Computed values

rev-vdW-DF2//r²SCAN+rVV10 predicts that the reaction Y(Me2amd)* + F* + H(Me2amd)(g) → Y(Me2amd)2* + HF(g) (Me2amd = N,N'-dimethylacetamidinate) at a top Y atom (originally bonded to 8 F) on YF3 surface with (010) orientation (1.66 nm² cell) (remark: not checked against measurements; a state may be metastable) has a ligand uptake energy (negative = exothermic) of 0.91 eV.
ωB97M-V//ωB97X-D3(BJ) gives the gas-phase dissociation In(CH2SiMe3)Cl2⁻ → In(CH2SiMe3)Cl⁻ + Cl (remark: not checked against measurements) a ΔE of dissociation at 0 K of 3.39 eV.